fluorite-type BaBr2 by PBE (remark: without LO-TO splitting) → top optical phonon 98 cm-1